According to DFT-PBE, chalcopyrite LiGaTe2 (#122) has a net magnetic moment of 0.00 μB/atom.